First-principles data

r2SCAN predicts that Sb2Ga2S5Se (C2) has a shear modulus (Hill average) of 11.40 GPa, a Young's modulus (Hill average) of 29.31 GPa, a Poisson's ratio (Hill average) of 0.285 and a longitudinal speed of sound in a polycrystal of 3.087 km/s.

LDA predicts that GaAlNAs (Pmm2) (Pmm2 order with 44% unlike pairs) has a calculated band gap of 0.0 eV.

PBEsol predicts that Al₆NiPt₅ (Cmmm) has a density of states within about 0.4 eV of the Fermi level of 0.359 states/eV per atom.

SOGGA11 predicts that Ir₂Nb₃ (P4/mmm) has a formation energy of -0.4 eV per atom.

HSE06 predicts that SnSb₂O₆ (C2/c) (-1.6% biaxial strain in the (001) plane) has a calculated band gap of 0.5 eV.

MACE-MPA-0 (machine-learned potential) predicts that Al₆Pt₃Ni₂Co (Pm) has a bulk modulus of 186 GPa.

HSE06 gives YSiO (R-3m) (remark: doubtful) an electron effective mass of 0.83 electron masses.

PET-OMAD-S (machine-learned potential) predicts that SnZn₅Se₄Te₂ (Pmm2) has a volume of 21 Å³ per atom.

PBEsol gives NaFr₃BrCl₃ (Amm2) a volume of 39 Å³ per atom.

PET-MAD-S 1.6 (machine-learned potential) predicts that Ga₂V₆C (I4/mmm) (remark: without LO-TO splitting) has a highest zone-center phonon of 730 cm⁻¹.

MS1 predicts that VSn₂S₄Te₂ (Cm) (remark: doubtful: it includes the strain energy of another functional's geometry) has a formation energy of -0.3 eV per atom.

rev-vdW-DF2 gives BeS (P-3m1) a volume of 16 Å³ per atom.

LDA predicts that Co3In2B2 (Cmmm) has a calculated band gap of 0.0 eV.

PBEsol gives Mo₂WTaC₄ (P3m1) (at 1.5 GPa) a density of states within about 0.2 eV of the Fermi level of 0.341 states/eV per atom.

PET-MAD-S 1.6 (machine-learned potential) predicts that CuRu₂Ti₃ (P4/mmm) has a volume of 15 Å³ per atom.

PBEsol predicts that U2N2S (P-3m1) (remark: without LO-TO splitting) has a highest zone-center phonon of 451 cm⁻¹.